First-principles data

ZrCrGe2 (space group Pbam) / DFT (r2SCAN) / bulk modulus: 111 GPa